{"compound": "non-crystalline InGaZnO₄", "system": "In atom (neighbours O at 2.07, 2.13, 2.14, 2.17 and 2.34 Å; nearest metal Ga at 3.28 Å; 5.01 Å from the defect) at an O vacancy (charge +1; the missing O was bonded to 1 In and 3 Zn; nearest metals Zn at 1.9 Å, Zn at 2.1 Å, In at 2.1 Å, Zn at 2.5 Å and Ga at 3.3 Å)", "method": "HSE06 on r²SCAN geometries", "remark": "a learned potential made the glass; it may ionize in a larger cell; this form is never the stable one in HSE06", "s contribution to the local spin moment in the PAW sphere [electrons]": 0.005, "p component of the local spin magnetization in the PAW sphere [electrons]": 0.002, "spin-up minus spin-down d occupation in the atom's PAW sphere [electrons]": 0.000}
{"compound": "amorphous In-Zn mixed oxide with a molar In-to-Zn ratio of 1:3", "system": "Zn atom (neighbours O at 1.93, 1.93, 1.99 and 2.04 Å; nearest metal Zn at 2.69 Å; 2.54 Å from the defect) at interstitial H (charge 0; as H on metal; nearest metals Zn at 1.7 Å, Zn at 2.1 Å, Zn at 2.5 Å, Zn at 2.8 Å and Zn at 3.1 Å)", "method": "LAK on r²SCAN geometries", "remark": "a learned potential made the glass; the structure isn't a minimum in HSE06; this form is never the stable one in HSE06", "s contribution to the local spin moment in the PAW sphere [electrons]": -0.002, "p component of the local spin magnetization in the PAW sphere [electrons]": -0.002, "spin-up minus spin-down d occupation in the atom's PAW sphere [electrons]": 0.005}
{"compound": "non-crystalline In–Ga–Zn oxide with [In]:[Ga]:[Zn] = 1:3:2", "system": "O atom (neighbours Ga at 1.87 Å (which has 4 O), Zn at 2.01 Å (5 O), In at 2.14 Å (4 O); 5.27 Å from the defect) at an O vacancy holding one H (charge 0; as H on metal; the missing O was bonded to 2 Ga and 1 Zn; nearest metals Ga at 1.9 Å, Zn at 1.9 Å, Ga at 2.5 Å, Ga at 3.2 Å and In at 3.4 Å)", "method": "r2SCAN", "remark": "a learned potential made the glass; this form is never the stable one in HSE06", "s contribution to the local spin moment in the PAW sphere [electrons]": 0.012, "p component of the local spin magnetization in the PAW sphere [electrons]": 0.091}
{"compound": "amorphous In-Ga-Zn oxide (In:Ga:Zn = 1:4:1)", "system": "O atom (neighbours Ga at 1.83 Å (which has 4 O), Ga at 1.86 Å (4 O); H at 2.22 Å; 2.22 Å from the defect) at interstitial H (charge 0; as H on metal; nearest metals Zn at 1.7 Å, Ga at 2.1 Å, Ga at 2.6 Å, Ga at 2.7 Å and Ga at 3.1 Å)", "method": "r2SCAN", "remark": "a learned potential made the glass; this form is never the stable one in HSE06", "s contribution to the local spin moment in the PAW sphere [electrons]": 0.004, "p component of the local spin magnetization in the PAW sphere [electrons]": 0.077}
{"compound": "non-crystalline Ga₂O₃", "system": "O atom (neighbours Ga at 1.88 Å (which has 5 O), Ga at 1.94 Å (5 O), Ga at 2.00 Å (4 O), Ga at 2.22 Å (5 O); 2.22 Å from the defect) at an O vacancy (charge +1; the missing O was bonded to 3 Ga; nearest metals Ga at 1.7 Å, Ga at 1.9 Å, Ga at 2.4 Å, Ga at 3.3 Å and Ga at 3.6 Å)", "method": "LAK on r²SCAN geometries", "remark": "a learned potential made the glass; this form is never the stable one in HSE06", "s contribution to the local spin moment in the PAW sphere [electrons]": 0.009, "p component of the local spin magnetization in the PAW sphere [electrons]": 0.053}
{"compound": "amorphous Ga-Zn mixed oxide with a molar Ga-to-Zn ratio of 1:1", "system": "Ga atom (neighbours O at 1.83, 1.86, 1.88 and 1.92 Å; nearest metal Ga at 2.75 Å; 1.89 Å from the defect) at an O vacancy (charge +1; the missing O was bonded to 2 Ga and 1 Zn; nearest metals Ga at 1.7 Å, Ga at 1.9 Å, Zn at 2.6 Å, Zn at 2.8 Å and Ga at 3.3 Å)", "method": "LAK on r²SCAN geometries", "remark": "a learned potential made the glass; it may ionize in a larger cell; this form is never the stable one in HSE06", "s contribution to the local spin moment in the PAW sphere [electrons]": 0.010, "p component of the local spin magnetization in the PAW sphere [electrons]": 0.007, "spin-up minus spin-down d occupation in the atom's PAW sphere [electrons]": 0.006}